First-principles data

r2SCAN run on triclinic As2Ca2O7 [#2] finished: minimum optical phonon frequency ω_min at the Γ point (imaginary modes negative) = 63.12 1/cm, mean clamped-ion dielectric constant = 3.121, mean long-wavelength refractive index = 1.766
PBEsol run on cubic Ta-Ag-Sn compound Ta6AgSn [#200] finished: atomic volume = 18 Å³/atom
PBEsol run on tetragonal Fe-Rh-Al compound FeRhAl2 [#123] finished: magnetic moment per atom = 0.1 μB per atom
r2SCAN run on cubic Ru-Au compound RuAu3 [#221] finished: average vF = 2.588 10⁵ m/s, unscreened plasma energy averaged over polarisation directions = 4.352 eV, direction-averaged ρλ = 9.093 10⁻¹⁶ Ω m²
HSE06 run on ε-NTi2, (110) plane strained biaxially by -1% finished: near-Fermi-level density of states (DOS, window half-width ≈ 0.2 eV) = 0.341 states/eV per atom, ΔE vs. the undeformed cell = 4.007 meV/atom, average of the two in-plane principal stresses (tension taken as positive) = -5.507 GPa
HISS run on rhombohedral GaIn3P3Sb [#160] finished: CBM effective mass = 0.10 mₑ
HSE06 run on tetragonal Ir-In compound IrIn6 [#123], P = 4 GPa finished: atomic volume = 23 Å³/atom
PET-OMAD-S (machine-learned potential) run on rhombohedral Cd3HgSeTe3 [#160] finished: C44 = 11.63 GPa, Voigt-Reuss-Hill Poisson ratio ν_VRH = 0.353, longitudinal wave speed cL in a polycrystal = 3.085 km/s, transverse wave speed cT in a polycrystalline solid = 1.468 km/s, ΘD (elastic) = 153.7 K
PBEsol run on trigonal CdSe2Te2Zn3 [#156] finished: G_Hill = 20.42 GPa, VRH Young's modulus = 54.12 GPa, C11 = 77.61 GPa, C12 = 39.21 GPa, C13 = 32.50 GPa, C33 = 102.6 GPa
LAK run on hexagonal V-Cr-Ir-Mn compound VCrIr3Mn3 [#187] (remark: doubtful: a missing or small moment may come from starting with too little spin, or none) finished: near-Fermi-level density of states (DOS, window half-width ≈ 0.2 eV) = 1.249 states/eV per atom
HSE06 run on trigonal ZnSnF6 (zinc tin fluoride) [#149] (remark: doubtful: it includes the strain energy of another functional's geometry) finished: E_f = -2.5 eV atom⁻¹
PBEsol+DMFT run on Co3N [P6322] finished: largest lasting magnetic moment of any d shell in the paramagnetic regime = 0.517 μ_B, largest instantaneous d-shell magnetic moment = 1.554 μ_B, ratio of the quasiparticle effective mass to the band mass = 2.064